compound & case & method & remark & ¹⁷O quadrupole coupling constant (C_Q) [MHz] \\
\hline
a-InGaZnO4 model prepared by cooling at 3 K/ps & O atom (bonded to 1 In and 3 Zn; 2.63 Å from the defect) at an O vacancy holding two H (charge 0; as two H on metals; the missing O was bonded to 3 Ga; nearest metals Ga at 1.6 Å, Ga at 2.1 Å, Ga at 2.8 Å, Ga at 2.9 Å and Zn at 3.3 Å) & HSE06 on r2SCAN geometries & such values missed their lab check; a learned potential made the glass; includes a lasting rearrangement of the glass & -1.52 \\